Computed values

An O atom (of a hydroxyl; neighbours In at 2.24 Å (which has 6 O), In at 2.25 Å (6 O), In at 2.26 Å (5 O); H at 0.976 Å; 0.98 Å from the defect) at interstitial H (charge -1; as a hydroxyl; nearest metals In at 2.7 Å, In at 2.8 Å, In at 2.8 Å, Ga at 2.8 Å and Ga at 2.9 Å) in amorphous InGaZnO4 of low density (4.75 g/cm³) was studied in HSE06 ΔSCF on r2SCAN geometries (remark: a learned potential made the glass; it may ionize in a larger cell; metals trap two of the electrons, and in HSE06 such forms are almost never as stable as charge +1; includes a lasting rearrangement of the glass; without the cell's charged background, about 0.2 eV higher per unit of positive charge), where its O 1s core-level shift (CLS) from the mean O binding energy in the pristine film equals 1.80 eV.